First-principles data

r2SCAN+rVV10 gives orthorhombic SrHfO<sub>3</sub>(010) with a trigonal Ta<sub>2</sub>C(01-11) overlayer a shortest distance across of 2.03 Å and an interface dipole of 1.81 eV.